Relaxed structures from a DFT study of Ti on In's site at the P core of the 90° Shockley partial in InP (F-43m)

They can include metastable forms and reference structures, such as a clean host or a free molecule. Learned potentials proposed many of the starting structures, and made any amorphous part.

The defect in the dipole's cell (In287P288Ti, net moment 1 μB), relaxed in r2SCAN:
576
Lattice="20.4103 -20.5032 0.021 22.9027 20.5032 -0.0398 0 0 16.707" pbc="T T T"
P 11.419 -10.664 0.021
P 21.145 -7.26 0.004
P 28.293 -7.274 0.003
In 8.952 -6.364 0.015
In 23.556 -6.398 0.005
In 30.682 -6.422 0.045
P 37.683 -3.931 0
P 8.852 -3.81 0.014
P 23.731 -3.837 0.009
In 3.961 -2.979 0.005
In 18.938 -2.985 -0.002
In 26.149 -2.968 0.017
P 19.368 -0.45 -0.008
In 1.105 0.426 0.001
In 8.184 0.405 0.034
P 36.879 2.937 -0.009
P 22.074 2.99 -0.011
In 17.377 3.901 -0.006
In 24.491 3.865 -0.014
P 17.441 6.445 0.004
P 24.601 6.42 -0.007
P 31.885 6.366 0.037
In 19.832 7.282 -0.005
In 27.022 7.264 -0.001
In 34.309 7.257 -0.008
P 12.644 9.794 -0.012
P 19.841 9.833 0.003
P 27.054 9.826 -0.007
In 15.038 10.626 0.032
In 22.236 10.693 -0.01
In 29.473 10.687 0.007
P 29.44 13.249 -0.016
P 22.181 13.251 -0.016
In 17.387 14.024 -0.003
In 24.586 14.104 -0.022
In 19.631 17.492 -0.032
P 30.71 -3.834 0.071
P 3.529 -0.442 0.065
In 31.87 3.788 0.109
P 15.001 13.176 0.089
In 14.546 0.595 0.195
In 33.144 -3.085 0.309
P 33.926 -0.613 0.903
In 12.056 0.595 1.462
P 35.999 -0.631 1.74
P 12.757 -3.717 1.928
In 12.675 -6.295 2.029
P 30.092 -0.563 1.991
In 25.393 0.444 1.988
In 40.844 0.448 2.039
P 11.425 3.039 2.013
In 6.754 3.894 2.031
In 13.786 3.943 2.046
In 9.064 7.278 2.03
In 23.22 17.51 2.048
P 22.837 20.056 2.046
P 17.623 -17.507 2.088
In 20.035 -16.648 2.094
P 19.912 -14.094 2.092
P 27.081 -14.062 2.067
In 15.033 -13.261 2.097
In 22.32 -13.241 2.091
P 15.039 -10.682 2.093
P 22.287 -10.684 2.089
P 29.447 -10.683 2.078
In 31.854 -9.897 2.09
In 10.216 -9.76 2.115
In 17.467 -9.821 2.095
In 24.688 -9.824 2.09
P 31.838 -7.357 2.101
P 17.522 -7.254 2.099
P 24.726 -7.268 2.09
P 10.233 -7.174 2.102
In 19.949 -6.403 2.093
In 27.125 -6.423 2.091
P 27.35 -3.867 2.087
P 5.22 -3.815 2.105
P 20.111 -3.842 2.097
In 36.503 -3.144 2.103
In 22.537 -2.968 2.081
Ti 29.638 -3 2.075
In 7.645 -2.914 2.14
In 15.285 -2.926 2.058
P 15.908 -0.439 2.117
P 22.952 -0.426 2.058
In 4.781 0.429 2.13
In 18.281 0.426 2.107
P 4.39 2.976 2.07
P 18.508 2.983 2.083
P 25.712 2.991 2.061
In 35.552 3.729 2.077
In 28.167 3.819 2.07
In 20.9 3.854 2.082
P 35.511 6.324 2.067
P 21.006 6.411 2.085
P 28.246 6.388 2.081
P 13.839 6.478 2.081
In 30.677 7.242 2.131
In 16.244 7.263 2.093
In 23.406 7.28 2.083
P 16.243 9.809 2.116
P 23.436 9.839 2.081
P 30.707 9.823 2.095
In 18.634 10.661 2.093
In 25.847 10.697 2.081
P 18.582 13.214 2.094
P 25.811 13.259 2.071
In 20.968 14.085 2.075
In 28.227 14.128 2.076
P 20.831 16.641 2.057
In 34.219 -6.542 2.223
P 33.042 2.901 2.246
P 7.235 -0.376 2.252
P 34.153 -4.003 2.415
In 32.349 0.443 2.644
P 12.32 -0.418 3.854
In 28.844 0.389 4.018
In 37.079 0.427 3.988
P 30.558 -4.034 4.072
In 26.122 -3.003 4.143
In 11.647 -2.883 4.088
P 26.453 -0.451 4.123
P 39.559 -0.438 4.055
P 14.923 2.974 4.12
P 36.849 2.971 4.148
P 7.875 3.104 4.141
In 39.289 3.84 4.13
In 10.266 3.937 4.111
P 10.255 6.48 4.12
P 24.433 16.648 4.141
In 19.63 17.525 4.133
P 21.226 -17.52 4.18
In 23.628 -16.662 4.183
P 16.276 -14.104 4.179
P 23.506 -14.107 4.179
In 25.901 -13.253 4.173
In 18.698 -13.246 4.179
P 11.422 -10.678 4.194
P 18.678 -10.686 4.177
P 25.855 -10.701 4.176
In 28.252 -9.874 4.171
In 13.836 -9.764 4.172
In 21.092 -9.831 4.177
P 21.144 -7.272 4.175
P 28.251 -7.334 4.18
P 13.863 -7.18 4.151
In 30.655 -6.565 4.189
In 16.315 -6.362 4.183
In 23.549 -6.405 4.173
In 9.031 -6.234 4.193
P 37.694 -3.905 4.203
P 16.438 -3.799 4.19
P 23.71 -3.85 4.162
P 9.066 -3.629 4.199
In 3.936 -2.991 4.184
In 18.907 -2.964 4.178
P 3.535 -0.448 4.174
P 19.367 -0.432 4.235
In 1.131 0.432 4.15
In 14.717 0.402 4.193
In 21.796 0.437 4.176
P 29.366 2.919 4.169
P 22.089 2.988 4.165
In 17.312 3.831 4.163
In 24.507 3.856 4.153
P 17.407 6.39 4.18
P 24.618 6.419 4.164
P 31.879 6.352 4.242
In 19.802 7.249 4.173
In 34.311 7.239 4.163
In 12.651 7.289 4.169
In 27.037 7.279 4.165
P 12.638 9.83 4.175
P 19.826 9.806 4.177
P 27.081 9.848 4.164
In 15.047 10.613 4.212
In 22.222 10.676 4.17
In 29.502 10.734 4.174
P 22.172 13.234 4.163
P 29.509 13.316 4.158
In 17.389 14.042 4.188
In 24.575 14.093 4.157
In 31.852 3.773 4.331
P 15.021 13.153 4.266
In 8.359 0.586 4.381
In 32.872 -3.119 4.465
P 32.25 -0.628 5.126
In 10.846 0.587 5.652
P 30.176 -0.631 5.956
P 36.118 -0.5 6.135
In 40.815 0.432 6.145
In 29.592 -3.131 6.225
In 25.368 0.454 6.239
P 11.431 3.037 6.176
P 25.695 2.999 6.249
In 20.891 3.84 6.249
In 28.136 3.84 6.233
In 13.821 3.858 6.223
P 13.833 6.415 6.239
In 9.065 7.273 6.221
P 25.801 13.241 6.243
In 20.968 14.093 6.248
In 28.216 14.105 6.24
P 20.827 16.652 6.224
In 23.217 17.521 6.227
P 22.845 20.072 6.192
P 17.599 -17.518 6.261
In 20.018 -16.662 6.266
P 19.901 -14.104 6.27
P 27.081 -14.068 6.275
In 22.311 -13.253 6.268
In 15.073 -13.22 6.267
P 15.054 -10.654 6.256
P 22.277 -10.694 6.268
P 29.447 -10.683 6.263
In 31.847 -9.873 6.286
In 10.218 -9.764 6.281
In 17.481 -9.812 6.264
In 24.676 -9.832 6.261
P 17.533 -7.253 6.256
P 24.707 -7.278 6.266
P 31.835 -7.329 6.297
P 10.233 -7.178 6.278
In 27.109 -6.453 6.268
In 19.957 -6.403 6.262
In 12.674 -6.297 6.263
P 27.197 -3.9 6.263
P 5.199 -3.845 6.263
P 20.119 -3.848 6.252
P 12.745 -3.714 6.269
In 36.478 -3.051 6.264
In 22.545 -2.978 6.253
In 7.612 -2.921 6.264
In 15.253 -2.91 6.3
P 6.99 -0.434 6.315
P 22.962 -0.439 6.26
In 4.622 0.423 6.297
In 18.124 0.432 6.308
P 4.38 2.981 6.257
P 18.485 2.978 6.256
In 35.637 3.846 6.277
In 6.755 3.885 6.257
P 21 6.401 6.259
P 28.237 6.403 6.256
P 35.557 6.406 6.253
In 16.228 7.245 6.271
In 23.403 7.266 6.251
In 30.664 7.267 6.306
P 16.239 9.795 6.298
P 23.433 9.826 6.255
P 30.702 9.84 6.269
In 18.632 10.647 6.266
In 25.845 10.681 6.251
P 18.589 13.199 6.266
In 34.227 -6.528 6.366
P 15.662 -0.374 6.417
P 33.219 2.94 6.43
P 34.152 -3.982 6.463
In 33.841 0.463 6.822
P 10.575 -0.436 8.03
In 29.13 0.435 8.193
In 37.357 0.403 8.168
In 25.893 -13.205 8.347
In 28.275 -9.824 8.348
P 13.897 -7.228 8.328
In 16.338 -6.393 8.35
P 37.672 -3.929 8.342
P 16.492 -3.84 8.344
P 23.7 -3.839 8.35
In 18.939 -2.986 8.348
In 26.106 -2.961 8.341
In 11.273 -2.903 8.261
P 19.37 -0.452 8.344
P 39.741 -0.455 8.279
P 26.646 -0.433 8.26
In 21.773 0.439 8.328
P 36.876 2.936 8.344
P 7.932 2.98 8.323
P 22.076 2.988 8.341
P 29.394 2.976 8.309
P 15.002 3.109 8.336
In 10.293 3.892 8.275
In 17.377 3.901 8.349
In 24.493 3.862 8.337
In 39.291 3.853 8.323
P 10.253 6.44 8.302
P 24.602 6.418 8.345
In 12.653 7.251 8.326
In 19.832 7.282 8.349
In 27.023 7.26 8.348
In 34.308 7.255 8.346
P 12.642 9.795 8.338
P 27.055 9.823 8.345
In 22.235 10.693 8.344
P 29.44 13.248 8.338
P 22.179 13.251 8.339
In 17.384 14.026 8.348
In 24.585 14.104 8.332
P 24.449 16.66 8.315
In 19.623 17.491 8.317
P 21.216 -17.523 8.357
In 23.614 -16.66 8.361
P 16.279 -14.091 8.361
P 23.509 -14.101 8.357
In 18.701 -13.238 8.36
P 11.418 -10.665 8.375
P 18.675 -10.676 8.358
P 25.871 -10.655 8.351
In 13.845 -9.797 8.352
In 21.09 -9.824 8.356
P 21.138 -7.263 8.357
P 28.301 -7.269 8.358
In 8.952 -6.365 8.369
In 23.547 -6.4 8.355
In 30.698 -6.433 8.381
P 30.776 -3.867 8.358
P 8.853 -3.81 8.368
In 3.96 -2.979 8.359
P 3.529 -0.442 8.419
In 1.104 0.425 8.355
In 8.184 0.405 8.388
P 17.441 6.445 8.359
P 31.884 6.362 8.391
P 19.839 9.834 8.358
In 15.037 10.628 8.385
In 29.473 10.686 8.36
P 14.998 13.178 8.44
In 14.547 0.595 8.549
In 31.868 3.783 8.464
In 33.178 -3.088 8.638
P 33.93 -0.617 9.254
In 12.056 0.596 9.816
P 36.002 -0.629 10.095
P 12.759 -3.717 10.282
In 25.392 0.445 10.344
P 17.622 -17.508 10.441
In 20.034 -16.649 10.447
P 19.911 -14.095 10.446
P 27.081 -14.062 10.42
In 22.319 -13.242 10.444
P 15.037 -10.685 10.446
P 22.285 -10.685 10.442
P 29.446 -10.682 10.432
In 31.855 -9.9 10.443
In 17.465 -9.823 10.448
In 24.684 -9.823 10.443
P 24.72 -7.268 10.441
In 19.946 -6.404 10.446
In 27.119 -6.424 10.44
In 12.676 -6.294 10.383
P 27.225 -3.865 10.431
In 22.528 -2.968 10.434
In 29.618 -3.038 10.444
In 15.288 -2.926 10.413
P 30.051 -0.498 10.361
P 22.952 -0.428 10.412
In 40.844 0.447 10.392
P 4.39 2.975 10.424
P 11.426 3.039 10.366
P 18.51 2.982 10.436
P 25.712 2.992 10.415
In 35.544 3.723 10.432
In 28.166 3.825 10.423
In 6.754 3.894 10.385
In 13.786 3.946 10.401
In 20.902 3.852 10.436
P 35.508 6.32 10.421
P 21.007 6.41 10.438
P 28.245 6.392 10.433
P 13.837 6.481 10.436
In 9.063 7.278 10.383
In 16.243 7.266 10.447
In 23.407 7.278 10.436
P 23.437 9.838 10.434
P 30.707 9.823 10.448
In 18.631 10.663 10.447
In 25.848 10.696 10.432
P 18.577 13.217 10.448
P 25.811 13.258 10.423
In 20.965 14.086 10.429
In 28.227 14.128 10.429
P 20.823 16.642 10.409
In 23.214 17.509 10.401
P 22.836 20.056 10.399
In 15.031 -13.264 10.451
In 10.217 -9.759 10.469
P 31.84 -7.361 10.451
P 17.519 -7.256 10.453
P 10.234 -7.174 10.455
P 5.22 -3.816 10.459
P 20.104 -3.844 10.451
In 36.509 -3.143 10.455
In 7.645 -2.914 10.494
P 15.91 -0.439 10.47
In 4.781 0.429 10.484
In 18.284 0.424 10.461
In 30.678 7.242 10.484
P 16.239 9.813 10.47
In 34.22 -6.54 10.578
P 7.235 -0.376 10.606
P 33.034 2.885 10.602
P 34.16 -4.001 10.76
In 32.353 0.417 11.004
P 12.321 -0.417 12.208
In 37.082 0.427 12.345
In 11.648 -2.883 12.441
P 39.559 -0.438 12.409
In 28.833 0.427 12.396
P 21.226 -17.52 12.533
In 23.627 -16.662 12.536
P 16.276 -14.104 12.532
P 23.505 -14.108 12.533
In 25.9 -13.253 12.526
In 18.697 -13.247 12.532
P 11.423 -10.677 12.548
P 18.677 -10.687 12.531
P 25.852 -10.701 12.529
In 28.249 -9.874 12.523
In 13.836 -9.764 12.525
In 21.091 -9.832 12.53
P 21.141 -7.273 12.529
P 28.246 -7.332 12.529
P 13.864 -7.18 12.505
In 30.656 -6.591 12.545
In 16.315 -6.362 12.537
In 23.545 -6.404 12.527
In 9.032 -6.234 12.547
P 30.64 -4.067 12.517
P 16.441 -3.799 12.545
P 23.69 -3.848 12.522
In 3.934 -2.991 12.536
In 18.911 -2.965 12.537
In 26.093 -2.986 12.519
P 3.534 -0.448 12.527
P 26.449 -0.44 12.484
In 1.131 0.432 12.503
In 14.718 0.402 12.546
In 21.798 0.435 12.532
P 29.36 2.947 12.534
P 14.923 2.975 12.473
P 22.091 2.987 12.519
P 36.848 2.971 12.501
P 7.875 3.104 12.495
In 17.312 3.831 12.515
In 39.288 3.839 12.483
In 10.266 3.938 12.465
In 24.508 3.855 12.508
P 17.408 6.391 12.533
P 24.618 6.418 12.518
P 10.256 6.48 12.473
In 19.803 7.249 12.525
In 34.311 7.24 12.516
In 12.65 7.294 12.525
In 27.037 7.281 12.519
P 12.634 9.836 12.535
P 19.826 9.806 12.529
P 27.081 9.85 12.517
In 22.221 10.676 12.523
In 29.503 10.735 12.527
P 22.171 13.234 12.515
P 29.51 13.316 12.511
In 17.386 14.044 12.544
In 24.574 14.092 12.509
P 24.431 16.647 12.493
In 19.626 17.524 12.489
P 37.688 -3.903 12.564
P 9.067 -3.629 12.552
P 19.368 -0.433 12.589
P 31.881 6.353 12.596
In 15.045 10.618 12.568
P 15.016 13.159 12.626
In 8.359 0.586 12.734
In 31.852 3.774 12.685
In 32.924 -3.121 12.84
P 32.256 -0.633 13.479
In 10.846 0.588 14.006
P 30.18 -0.63 14.307
P 36.12 -0.5 14.49
In 40.815 0.432 14.5
P 11.431 3.037 14.529
P 22.845 20.071 14.546
P 17.599 -17.518 14.614
In 20.018 -16.662 14.619
P 19.901 -14.104 14.623
P 27.081 -14.068 14.628
In 22.311 -13.252 14.622
In 15.073 -13.22 14.621
P 15.055 -10.653 14.61
P 22.277 -10.693 14.621
P 29.447 -10.682 14.615
In 31.846 -9.867 14.65
In 10.219 -9.763 14.634
In 17.482 -9.812 14.618
In 24.675 -9.831 14.614
P 17.535 -7.252 14.611
P 24.707 -7.277 14.618
P 10.233 -7.177 14.631
In 27.108 -6.451 14.619
In 19.96 -6.402 14.618
In 12.674 -6.297 14.617
P 27.196 -3.898 14.617
P 5.199 -3.845 14.615
P 20.124 -3.847 14.615
P 12.745 -3.713 14.623
In 29.589 -3.126 14.593
In 22.552 -2.977 14.623
In 36.486 -3.049 14.638
In 7.612 -2.921 14.617
P 22.962 -0.438 14.619
In 25.368 0.457 14.605
P 4.381 2.981 14.611
P 18.485 2.978 14.608
P 25.694 3.002 14.608
In 20.891 3.84 14.602
In 35.637 3.846 14.631
In 6.755 3.885 14.611
In 13.821 3.858 14.576
In 28.133 3.853 14.597
P 13.833 6.416 14.593
P 21.001 6.401 14.611
P 28.236 6.413 14.615
P 35.558 6.406 14.607
In 16.228 7.245 14.624
In 9.066 7.274 14.574
In 23.404 7.267 14.604
P 23.433 9.827 14.608
P 30.702 9.843 14.623
In 18.632 10.647 14.619
In 25.845 10.682 14.605
P 18.589 13.199 14.619
P 25.801 13.242 14.596
In 20.968 14.093 14.601
In 28.216 14.106 14.593
P 20.827 16.652 14.578
In 23.217 17.521 14.579
P 31.83 -7.32 14.67
In 34.225 -6.521 14.73
In 15.253 -2.91 14.654
P 6.99 -0.433 14.668
In 4.621 0.423 14.65
In 18.124 0.432 14.662
In 30.665 7.27 14.658
P 16.239 9.795 14.651
P 15.663 -0.374 14.77
P 33.219 2.94 14.783
P 34.162 -3.976 14.856
In 33.843 0.464 15.178
P 10.574 -0.435 16.382
In 37.357 0.404 16.524
In 11.272 -2.902 16.613
P 39.742 -0.454 16.633
P 26.655 -0.434 16.617
In 29.143 0.432 16.563
In 10.293 3.892 16.629
P 21.216 -17.523 16.71
In 23.614 -16.66 16.715
P 16.281 -14.09 16.714
P 23.509 -14.101 16.71
In 18.702 -13.236 16.714
In 25.893 -13.206 16.7
P 18.677 -10.675 16.712
P 25.87 -10.656 16.704
In 13.845 -9.796 16.705
In 21.093 -9.821 16.71
In 28.274 -9.827 16.7
P 13.897 -7.227 16.681
In 16.338 -6.393 16.704
P 16.492 -3.839 16.699
In 21.771 0.442 16.684
P 7.932 2.981 16.676
P 29.397 2.975 16.663
P 15.002 3.108 16.688
In 39.293 3.855 16.677
P 10.253 6.44 16.655
In 12.653 7.25 16.68
P 24.451 16.661 16.667
